rhombohedral indium gallium zinc oxide (R3m, No. 160), Ca replacing In (CaIn), ordered model, q = -1, n_def = 1×10²⁰ cm⁻³, T = 300 K, BTE-RTA without phonon-carrier scattering by PBEsol (partly with r²SCAN force constants) + T-matrix and Boltzmann transport (remark: the same calculation in r2SCAN missed its lab check on dopants that give free carriers; the defect's scattering is probably a little low; the real, disordered material conducts heat much less well) -> phonon frequency (below which 50% of the heat is carried) 1.6 THz, phonon mean free path (below which 50% of the heat is carried) 210 nm
3C-silicon carbide, Cd replacing C (CdC), BTE-RTA, T = 300 K, q = +4, n_def = 1e20 cm⁻³, carrier-phonon scattering not included by HSE06 (partly with r²SCAN force constants) + T-matrix and Boltzmann transport (remark: the same calculation in r2SCAN missed its lab check on dopants that give free carriers; the defect's scattering is probably a little low; from a small supercell, whose images affect the defect strongly; rough, as an atom is too loosely held to be harmonic) -> phonon frequency (below which 50% of the heat is carried) 4.5 THz, phonon mean free path (below which 50% of the heat is carried) 360 nm
diamond cubic silicon, Zn interstitial (Zn_i), neutral defects, 1 × 10²⁰ cm⁻³, 300 K, RTA by HSE06 (partly with r²SCAN force constants) + T-matrix and Boltzmann transport (remark: the same calculation in r2SCAN missed its lab check; from a small supercell, whose images affect the defect strongly) -> phonon frequency (below which 50% of the heat is carried) 1.5 THz, phonon mean free path (below which 50% of the heat is carried) 1600 nm
corundum (alumina), RTA solution of the Boltzmann transport equation at 300 K by r²SCAN + Boltzmann transport (3- and 4-phonon and isotope scattering) -> phonon frequency (below which 10% of the heat is carried) 1.6 THz, phonon frequency (below which 50% of the heat is carried) 5.2 THz, phonon frequency (below which 90% of the heat is carried) 13 THz
zinc-blende GeSi (F-43m), Au on Ge's site, ordered model, charge -1, no free-carrier scattering, 1e20 defects/cm³, 300 K, relaxation-time approximation by r²SCAN + T-matrix and Boltzmann transport (remark: this method missed its lab check on dopants that give free carriers; rough, as its electronic state depends on the k-points; the real, disordered material conducts heat much less well; sensitive to a small gap between the defect's levels) -> phonon frequency (below which 50% of the heat is carried) 2.4 THz, phonon mean free path (below which 50% of the heat is carried) 66 nm
wurtzite beryllium oxide, Cl replacing O (ClO), BTE-RTA, T = 300 K, q = +1, n_def = 1e20 cm⁻³, carrier-phonon scattering not included by r²SCAN + T-matrix and Boltzmann transport (remark: this method missed its lab check on dopants that give free carriers; the defect's scattering is probably a little low) -> phonon frequency (below which 50% of the heat is carried) 8.3 THz, phonon mean free path (below which 50% of the heat is carried) 56 nm
cubic magnesium oxide (Fm-3m, No. 225), As replacing Mg (AsMg), BTE-RTA, T = 300 K, q = +3, n_def = 1e20 cm⁻³, carrier-phonon scattering not included by r²SCAN + T-matrix and Boltzmann transport (remark: this method missed its lab check on dopants that give free carriers; the defect's scattering is probably a little low) -> phonon frequency (below which 50% of the heat is carried) 5.6 THz, phonon mean free path (below which 50% of the heat is carried) 31 nm
β-silicon nitride, S replacing N (SN), 2c position of the N sublattice (on the triad axis), defect charge +1, 1E20 defects/cm3, 300 K, relaxation-time approx., free-carrier scattering not included by PBEsol (partly with r²SCAN force constants) + T-matrix and Boltzmann transport (remark: the same calculation in r2SCAN missed its lab check on dopants that give free carriers; the defect's scattering is probably a little low; this method makes the pure crystal's conductivity far too high) -> phonon frequency (below which 50% of the heat is carried) 3.6 THz, phonon mean free path (below which 50% of the heat is carried) 290 nm
zincblende boron phosphide, Sb replacing P (SbP), neutral defects, 1 × 10²⁰ cm⁻³, 300 K, RTA by HSE06 (partly with r²SCAN force constants) + T-matrix and Boltzmann transport (remark: the same calculation in r2SCAN missed its lab check) -> phonon frequency (below which 50% of the heat is carried) 6.1 THz, phonon mean free path (below which 50% of the heat is carried) 100 nm
C (Fd-3m), Mn on C's site, charge -1, no free-carrier scattering, 1e20 defects/cm³, 300 K, relaxation-time approximation by r²SCAN + T-matrix and Boltzmann transport (remark: this method missed its lab check on dopants that give free carriers) -> phonon frequency (below which 50% of the heat is carried) 5.4 THz, phonon mean free path (below which 50% of the heat is carried) 950 nm
zinc-blende GaAs (F-43m), Mn on Ga's site, charge -1, 5 unpaired electrons, no free-carrier scattering, 1e20 defects/cm³, 300 K, relaxation-time approximation by HSE06 (partly with r²SCAN force constants) + T-matrix and Boltzmann transport (remark: the same calculation in r2SCAN missed its lab check on dopants that give free carriers; the defect's scattering is probably a little low; leaves out scattering by the defect's spin or reorientation) -> phonon frequency (below which 50% of the heat is carried) 1.6 THz, phonon mean free path (below which 50% of the heat is carried) 170 nm
zincblende aluminum antimonide, As replacing Sb (AsSb), neutral defects, 1 × 10²⁰ cm⁻³, 300 K, RTA by r²SCAN + T-matrix and Boltzmann transport (remark: this method missed its lab check) -> phonon frequency (below which 50% of the heat is carried) 1.4 THz, phonon mean free path (below which 50% of the heat is carried) 380 nm
zincblende aluminum phosphide (F-43m, No. 216), RTA solution of the Boltzmann transport equation at 300 K by HSE06 (partly with r²SCAN force constants) + Boltzmann transport (3- and 4-phonon and isotope scattering) -> phonon frequency (below which 10% of the heat is carried) 0.91 THz, phonon frequency (below which 50% of the heat is carried) 3.3 THz, phonon frequency (below which 90% of the heat is carried) 6.0 THz
zinc-blende GaP (F-43m), Mg on Ga's site, charge -1, no free-carrier scattering, 1e20 defects/cm³, 300 K, relaxation-time approximation by r²SCAN + T-matrix and Boltzmann transport (remark: this method missed its lab check on dopants that give free carriers; the defect's scattering is probably a little low) -> phonon frequency (below which 50% of the heat is carried) 1.8 THz, phonon mean free path (below which 50% of the heat is carried) 580 nm
wurtzite aluminum nitride, Ti replacing Al (TiAl), BTE-RTA, T = 300 K, q = +1, n_def = 1e20 cm⁻³, carrier-phonon scattering not included by PBEsol (partly with r²SCAN force constants) + T-matrix and Boltzmann transport (remark: the same calculation in r2SCAN missed its lab check on dopants that give free carriers; the defect's scattering is probably a little low) -> phonon frequency (below which 50% of the heat is carried) 4.0 THz, phonon mean free path (below which 50% of the heat is carried) 350 nm
alpha-germanium, Cu at a substitutional site (CuGe), BTE-RTA, T = 300 K, q = -3, n_def = 1e20 cm⁻³, carrier-phonon scattering not included by PBEsol (partly with r²SCAN force constants) + T-matrix and Boltzmann transport (remark: the same calculation in r2SCAN missed its lab check on dopants that give free carriers; from a small supercell, whose images affect the defect strongly; the host's gap nearly or wholly closes in this functional; sensitive to a small gap between the defect's levels) -> phonon frequency (below which 50% of the heat is carried) 1.0 THz, phonon mean free path (below which 50% of the heat is carried) 670 nm
α-gallium oxide, N replacing O (NO), BTE-RTA, T = 300 K, q = -1, n_def = 1e20 cm⁻³, carrier-phonon scattering not included by PBEsol (partly with r²SCAN force constants) + T-matrix and Boltzmann transport (remark: the same calculation in r2SCAN missed its lab check on dopants that give free carriers; the defect's scattering is probably a little low) -> phonon frequency (below which 50% of the heat is carried) 2.5 THz, phonon mean free path (below which 50% of the heat is carried) 65 nm
wurtzite gallium nitride, Mg interstitial (Mg_i), BTE-RTA, T = 300 K, q = +2, n_def = 1e20 cm⁻³, carrier-phonon scattering not included by HSE06 (partly with r²SCAN force constants) + T-matrix and Boltzmann transport (remark: the same calculation in r2SCAN missed its lab check on dopants that give free carriers; the defect's scattering is probably a little low) -> phonon frequency (below which 50% of the heat is carried) 2.0 THz, phonon mean free path (below which 50% of the heat is carried) 1300 nm
cubic boron nitride, Ta replacing B (TaB), BTE-RTA, T = 300 K, q = +2, n_def = 1e20 cm⁻³, carrier-phonon scattering not included by PBEsol (partly with r²SCAN force constants) + T-matrix and Boltzmann transport (remark: the same calculation in r2SCAN missed its lab check on dopants that give free carriers; the defect's scattering is probably a little low; from a small supercell, whose images affect the defect strongly) -> phonon frequency (below which 50% of the heat is carried) 13 THz, phonon mean free path (below which 50% of the heat is carried) 61 nm
wurtzite ZnO (P63mc), interstitial F, charge -1, no free-carrier scattering, 1e20 defects/cm³, 300 K, relaxation-time approximation by PBEsol (partly with r²SCAN force constants) + T-matrix and Boltzmann transport (remark: the same calculation in r2SCAN missed its lab check on dopants that give free carriers; the defect's scattering is probably a little low) -> phonon frequency (below which 50% of the heat is carried) 1.9 THz, phonon mean free path (below which 50% of the heat is carried) 130 nm
zincblende aluminum arsenide (F-43m, No. 216), Ti replacing Al (TiAl), BTE-RTA, T = 300 K, q = +1, n_def = 1e20 cm⁻³, carrier-phonon scattering not included by HSE06 (partly with r²SCAN force constants) + T-matrix and Boltzmann transport (remark: the same calculation in r2SCAN missed its lab check on dopants that give free carriers; the defect's scattering is probably a little low) -> phonon frequency (below which 50% of the heat is carried) 1.8 THz, phonon mean free path (below which 50% of the heat is carried) 250 nm
cubic boron arsenide, P interstitial (P_i), BTE-RTA, T = 300 K, q = -1, n_def = 1e20 cm⁻³, carrier-phonon scattering not included by HSE06 (partly with r²SCAN force constants) + T-matrix and Boltzmann transport (remark: the same calculation in r2SCAN missed its lab check on dopants that give free carriers; from a small supercell, whose images affect the defect strongly) -> phonon frequency (below which 50% of the heat is carried) 2.0 THz, phonon mean free path (below which 50% of the heat is carried) 810 nm